{"compound": "neighbouring pair of Se vacancies in one Se sublayer of free-standing monolayer 1T-PtSe2", "method": "r²SCAN+rVV10", "remark": "such values missed their lab check", "E(+/0) - E_VBM [eV]": 0.22, "E_CBM - E(+/0) [eV]": 1.35, "position of the +1/0 defect transition level relative to E_vac [eV]": -5.73, "E(0/−) - E_VBM [eV]": 1.45, "E_CBM - E(0/−) [eV]": 0.12, "position of the 0/-1 defect transition level relative to E_vac [eV]": -4.50}
{"compound": "β-Si3N4", "system": "interstitial Ti atom (Ti_i)", "method": "r²SCAN with HSE06 band edges", "remark": "a lower state may be missing; less sure for a partly filled d or f shell; a charge may not be stable; an unsure finite-size correction; the carriers may be the host's own; the host's gap may be too narrow", "E(3+/2+) - E_VBM [eV]": 0.14, "E_CBM - E(3+/2+) [eV]": 5.63}
{"compound": "substitutional Cd on the B site (Cd_B) in freestanding monolayer h-BN", "method": "rev-vdW-DF2", "remark": "such values missed their lab check", "E(+/0) - E_VBM [eV]": -0.35, "position of the +1/0 defect transition level relative to E_vac [eV]": -6.32, "E(0/−) - E_VBM [eV]": 1.67, "position of the 0/-1 defect transition level relative to E_vac [eV]": -4.30}
{"compound": "YAG (Y3Al5O12)", "system": "Ta substitutional on Al (Ta_Al), on the 16a site with 6 O neighbours at a mean 1.92 Å", "method": "HSE06", "remark": "spin-orbit coupling matters here, and is left out; less sure for a partly filled d or f shell; a charge may not be stable; the carriers may be the host's own; the host's gap may be too narrow", "E(−/2−) - E_VBM [eV]": 6.27, "E_CBM - E(−/2−) [eV]": 0.03}
{"compound": "ZnInGaO4", "space_group": "R3m", "system": "Ce on In's site", "method": "HSE06", "remark": "less sure for a partly filled d or f shell; the host's gap may be too narrow; not checked against measurements", "E(+/0) - E_VBM [eV]": 2.70, "E_CBM - E(+/0) [eV]": 0.34}
{"compound": "Cl-for-Se substitution in a suspended 2H Janus WSSe monolayer", "method": "r²SCAN+rVV10", "remark": "such values missed their lab check", "E(+/0) - E_VBM [eV]": 1.20, "E_CBM - E(+/0) [eV]": 0.65, "position of the +1/0 defect transition level relative to E_vac [eV]": -4.47, "E(0/−) - E_VBM [eV]": 1.97, "E_CBM - E(0/−) [eV]": -0.12, "position of the 0/-1 defect transition level relative to E_vac [eV]": -3.70}
{"compound": "ordered Sc0.125Al0.875N", "space_group": "Cm", "system": "interstitial O atom (O_i), an ordered alloy", "method": "G0W0 from r²SCAN + r²SCAN relaxation energies", "remark": "a lower state may be missing; the host's gap may be too narrow; not converged with the cell's size; not checked against measurements", "E(+/0) - E_VBM [eV]": 0.89, "E(0/2−) - E_VBM [eV]": 3.47}
{"compound": "monoclinic ZrO2", "system": "Cu substitutional on Zr (Cu_Zr)", "method": "HSE06", "remark": "less sure for a partly filled d or f shell; the host's gap may be too narrow; this method missed its lab check", "E(+/−) - E_VBM [eV]": 1.18, "E_CBM - E(+/−) [eV]": 4.09, "E(−/2−) - E_VBM [eV]": 1.39, "E_CBM - E(−/2−) [eV]": 3.87, "E(2−/3−) - E_VBM [eV]": 4.16, "E_CBM - E(2−/3−) [eV]": 1.11}
{"compound": "Cl on Se's site in free-standing monolayer WSe2 (2H) under 2% biaxial tension", "method": "r²SCAN+rVV10 with spin–orbit coupling", "remark": "depends on the cell's size; a carrier spreads over the cell; such values missed their lab check", "E(+/0) - E_VBM [eV]": 0.75, "E_CBM - E(+/0) [eV]": 0.42, "position of the +1/0 defect transition level relative to E_vac [eV]": -4.42}
{"compound": "3C-SiC", "space_group": "F-43m", "system": "Sr on C's site", "method": "G0W0 from r²SCAN + r²SCAN relaxation energies", "remark": "an unsure finite-size correction; not converged with the cell's size; not checked against measurements", "E(4+/3+) - E_VBM [eV]": 0.76}
{"compound": "ordered ZnSe0.25S0.75", "space_group": "P-43m", "system": "Sb substitutional on Se (Sb_Se), an ordered alloy", "method": "DD-RSH-CAM", "remark": "this method missed its lab check", "E(+/0) - E_VBM [eV]": 1.05, "E_CBM - E(+/0) [eV]": 2.64, "E(0/−) - E_VBM [eV]": 1.75, "E_CBM - E(0/−) [eV]": 1.94}
{"compound": "single Si atom adsorbed on a suspended 2H-MoTe2 monolayer", "method": "rev-vdW-DF2", "remark": "the same atoms are lower as another defect; such values missed their lab check", "E(2+/+) - E_VBM [eV]": 0.04, "E_CBM - E(2+/+) [eV]": 1.07, "position of the +2/+1 defect transition level relative to E_vac [eV]": -5.04, "E(+/0) - E_VBM [eV]": 0.59, "E_CBM - E(+/0) [eV]": 0.52, "position of the +1/0 defect transition level relative to E_vac [eV]": -4.49}
{"compound": "F adatom defect in free-standing monolayer SnO", "method": "rev-vdW-DF2", "remark": "such values missed their lab check", "E(−/2−) - E_VBM [eV]": 3.90, "E_CBM - E(−/2−) [eV]": -0.85, "position of the -1/-2 defect transition level relative to E_vac [eV]": -1.68, "E(+/−) - E_VBM [eV]": 0.94, "E_CBM - E(+/−) [eV]": 2.10, "position of the +1/-1 defect transition level relative to E_vac [eV]": -4.64}
{"compound": "sinoite (Si2ON2)", "system": "S substitutional on O (S_O)", "method": "HSE06", "remark": "the host's gap may be too narrow", "E(+/0) - E_VBM [eV]": 0.26, "E_CBM - E(+/0) [eV]": 6.34, "E(0/2−) - E_VBM [eV]": 5.94, "E_CBM - E(0/2−) [eV]": 0.66}
{"compound": "α-Al2O3", "space_group": "R-3c", "system": "Hf on Al's site, net spin 0 μB at charge +1 and 1 μB at charge 0", "method": "DD-r²SCAN", "E(+/0) - E_VBM [eV]": 7.79, "E_CBM - E(+/0) [eV]": 2.36}
{"compound": "B-Ta2O5", "system": "interstitial Ru atom (Ru_i)", "method": "DD-RSH-CAM", "remark": "a lower state may be missing; less sure for a partly filled d or f shell; this method missed its lab check", "E(5+/4+) - E_VBM [eV]": 1.89, "E_CBM - E(5+/4+) [eV]": 3.76, "E(4+/3+) - E_VBM [eV]": 2.57, "E_CBM - E(4+/3+) [eV]": 3.08, "E(3+/2+) - E_VBM [eV]": 2.96, "E_CBM - E(3+/2+) [eV]": 2.69}
{"compound": "hexagonal GaN", "system": "B–Li complex (B_Ga–Li_Ga), in its lowest form at each charge", "method": "DD-r²SCAN", "remark": "not checked against measurements", "E(−/2−) - E_VBM [eV]": 1.68, "pressure coefficient of ε(-1/-2) − E_V [meV/GPa]": -6, "pressure coefficient of E_C − ε(-1/-2) [meV/GPa]": 43}
{"compound": "wurtzite AlN", "space_group": "P63mc", "system": "Mn on Al's site", "method": "r²SCAN with HSE06 band edges", "remark": "less sure for a partly filled d or f shell; the host's gap may be too narrow; this method missed its lab check", "E(2+/+) - E_VBM [eV]": 1.19, "E_CBM - E(2+/+) [eV]": 4.41, "E(+/0) - E_VBM [eV]": 1.81, "E_CBM - E(+/0) [eV]": 3.78, "E(0/−) - E_VBM [eV]": 2.69, "E_CBM - E(0/−) [eV]": 2.91, "measured": "AlN (P63mc): defect level above the valence band = 2.6 eV (for Mn, deep acceptor, photoionization absorption bands)"}
{"compound": "trigonal YOF", "system": "N substitutional on F (N_F)", "method": "G0W0 from r²SCAN + r²SCAN relaxation energies", "remark": "the host's gap may be too narrow; not converged with the cell's size; not checked against measurements", "E(−/2−) - E_VBM [eV]": 3.71}
{"compound": "Al7BN8", "space_group": "Cm", "system": "interstitial Mg atom (Mg_i), an ordered alloy", "method": "r²SCAN with HSE06 band edges", "remark": "a lower state may be missing; the guest may have taken a host atom's site; the carriers may be the host's own; the host's gap may be too narrow", "E(2+/+) - E_VBM [eV]": 2.90, "E_CBM - E(2+/+) [eV]": 2.19, "E(+/0) - E_VBM [eV]": 3.17, "E_CBM - E(+/0) [eV]": 1.91}
{"compound": "ceria (CeO2)", "space_group": "Fm-3m", "system": "N on O's site", "method": "DD-RSH-CAM", "remark": "r2SCAN misplaces the host's 4f levels; a charge may not be stable; this method missed its lab check", "E(4+/3+) - E_VBM [eV]": 2.07, "E_CBM - E(4+/3+) [eV]": 3.07, "E(3+/2+) - E_VBM [eV]": 2.10, "E_CBM - E(3+/2+) [eV]": 3.03}
{"compound": "wurtzite CdSe", "system": "interstitial F atom (F_i)", "method": "HSE06", "remark": "a lower state may be missing; spin-orbit coupling matters here, and is left out; this method missed its lab check", "E(+/−) - E_VBM [eV]": 0.30, "E_CBM - E(+/−) [eV]": 1.29}
{"compound": "ordered GeSe0.75S0.25", "space_group": "P-1", "system": "interstitial Cr atom (Cr_i), an ordered alloy", "method": "HSE06", "remark": "a lower state may be missing; less sure for a partly filled d or f shell; a less sure level; this method missed its lab check", "E(+/0) - E_VBM [eV]": 0.97, "E_CBM - E(+/0) [eV]": 0.50}
{"compound": "interstitial Ru atom in amorphous hydrogenated silicon carbonitride, a-SiCN:H, containing 21 at.% H", "system": "mean over cells' lowest sites", "method": "HSE06 on r²SCAN geometries", "remark": "not checked against measurements; the glass is a bond-switching model; charge or spin leaves the guest in some cells; the guest binds to a flaw of the glass in some cells; this method may prefer other sites", "E(3+/2+) - E_VBM [eV]": 0.03}
{"compound": "WO3", "space_group": "P21/c", "system": "interstitial Na", "method": "r²SCAN with HSE06 band edges + a hydrogenic model with r²SCAN's band mass", "remark": "a lower state may be missing; the host's gap is unsure", "E(+/0) - E_VBM [eV]": 3.09, "E_CBM - E(+/0) [eV]": 0.01}
{"compound": "Si-I", "system": "Cd on a lattice site (Cd_Si)", "method": "HSE06", "E(+/0) - E_VBM [eV]": 0.19, "E_CBM - E(+/0) [eV]": 0.95, "E(0/−) - E_VBM [eV]": 0.51, "E_CBM - E(0/−) [eV]": 0.64, "measured": "Si (Fd-3m): defect level above the valence band = 0.55 eV (for Cd, acceptor), defect level below the conduction band = 0.45 eV (for Cd, acceptor)"}
{"compound": "In_i in a-SiOCN:H (11% H)", "system": "mean over cells' lowest sites", "method": "HSE06 on r²SCAN geometries", "remark": "not checked against measurements; the glass is a bond-switching model; charge or spin leaves the guest in some cells; inside a band", "E(3+/2+) - E_VBM [eV]": -0.26}
{"compound": "Ge_Sn in a puckered SnSe single layer without substrate", "method": "r²SCAN+rVV10 with spin–orbit coupling", "remark": "an unsure charge correction; such values missed their lab check", "E(2+/0) - E_VBM [eV]": -0.45, "E_CBM - E(2+/0) [eV]": 1.75, "position of the +2/0 defect transition level relative to E_vac [eV]": -5.09}
{"compound": "diamond-cubic Ge", "space_group": "Fd-3m", "system": "Rh on Ge's site, net spin 1 μB at charge 0 and 0 μB at charge -1", "method": "r2SCAN", "remark": "this method missed its lab check", "E(0/−) - E_VBM [eV]": 0.42, "E_CBM - E(0/−) [eV]": 0.02}
{"compound": "ordered Ga0.125Al0.875N", "space_group": "Cm", "system": "interstitial Ru atom (Ru_i), an ordered alloy", "method": "r²SCAN with HSE06 band edges", "remark": "a lower state may be missing; less sure for a partly filled d or f shell; a charge may not be stable; the host's gap may be too narrow", "E(+/0) - E_VBM [eV]": 3.52, "E_CBM - E(+/0) [eV]": 1.71}
{"compound": "In_Sn point defect in suspended monolayer 1T-SnSe2", "method": "HSE06", "remark": "one charge is never the lowest in HSE06 (negative U); such values missed their lab check", "E(+/0) - E_VBM [eV]": 0.81, "E_CBM - E(+/0) [eV]": 0.71, "position of the +1/0 defect transition level relative to E_vac [eV]": -5.77, "E(0/−) - E_VBM [eV]": 0.47, "E_CBM - E(0/−) [eV]": 1.06, "position of the 0/-1 defect transition level relative to E_vac [eV]": -6.11}
{"compound": "zincblende BP", "system": "La substitutional on B (La_B)", "method": "G0W0 from r²SCAN + r²SCAN relaxation energies", "remark": "not converged with the cell's size; less sure for a partly filled d or f shell; not checked against measurements", "E(+/0) - E_VBM [eV]": 0.66}